Computed values

Formula & Space group & System & Functional & Remark & Result \\
\hline
Zr3TiSe8 & R-3m & V substituting for Zr, 1 in 6 & r²SCAN+D3(BJ) & doubtful: the moment doesn't fit the electron count, so bands are partly filled on this k-mesh & net spin moment of the cell 1.202 μB; largest spin moment on one atom 1.465 μB \\
α-PbO2-type tin dioxide & - & Be_Sn, 1 of 8 replaced & PBEsol & - & net spin moment of the cell 2 μB; largest spin moment on one atom 0.516 μB \\
red lead & P4_2/mbc & As_O (site 1 of 2), 1 of 16 replaced & r²SCAN+rVV10 & - & net spin moment of the cell 1 μB; largest spin moment on one atom 0.403 μB \\
MgZn2S2Se & Cm & As_S (next to 1 Mg and 3 Zn), 1 of 12 replaced & r²SCAN+D3(BJ) & - & net spin moment of the cell 1 μB; largest spin moment on one atom 0.325 μB \\
CdAt3 & C2 & neutral At vacancy (site 2 of 4), 32-atom cell & PBEsol & - & net spin moment of the cell 0.997 μB; largest spin moment on one atom 0.126 μB \\
La3TaO7 & P-1 & Cl substituting for O (site 6 of 7), 1 in 28 & PBEsol & - & net spin moment of the cell 1 μB; largest spin moment on one atom 0.205 μB \\
Ti4Pt4GeSi3 & I-42m & neutral Ti_Pt, 24-atom supercell & PBEsol+SOC & - & net spin moment of the cell 3.914 μB; largest spin moment on one atom 1.104 μB; largest orbital moment on one atom, in size 0.018 μB \\
Cs2AgAs & Cmcm & neutral V_Ag, 32-atom supercell & RS-DDH & - & net spin moment of the cell 1 μB; largest spin moment on one atom 0.199 μB \\
alpha-sodium metavanadate & C2/c & F_O (2-fold site), 1 of 24 replaced & PBEsol & - & net spin moment of the cell 1 μB; largest spin moment on one atom 0.336 μB \\
Ba2LaTaO6 & R-3 & Ca_Ta, 1 of 4 replaced & r2SCAN & - & net spin moment of the cell 3 μB; largest spin moment on one atom 0.435 μB \\
cadmium sulfide & R3m & neutral V_Cd (site 2 of 3), 24-atom supercell & OFR2 & doubtful: the moment doesn't fit the electron count, so bands are partly filled on this k-mesh & net spin moment of the cell 1.748 μB; largest spin moment on one atom 0.274 μB \\
AgTl2CrCl6 & C2/m & Cd substituting for Tl, 1 in 8 & PBEsol & - & net spin moment of the cell 13 μB; largest spin moment on one atom 2.937 μB \\
zircon scandium vanadate & - & Hf_V, 1 of 8 replaced & r²SCAN+rVV10 & - & net spin moment of the cell 1 μB; largest spin moment on one atom 0.130 μB \\
Ba2GeSe4 & P2_1/m & P_Se (site 2 of 3), 1 of 16 replaced & r2SCAN & - & net spin moment of the cell 0.999 μB; largest spin moment on one atom 0.335 μB \\
Al8PAs5Sb2 & Cm & neutral Sb vacancy (site 1 of 2), 48-atom cell & LDA & doubtful & net spin moment of the cell 0.111 μB; largest spin moment on one atom 0.077 μB \\
KBiO2 & C2/c & Si_Bi, 1 of 8 replaced & r²SCAN+rVV10 & - & net spin moment of the cell 1 μB; largest spin moment on one atom 0.047 μB \\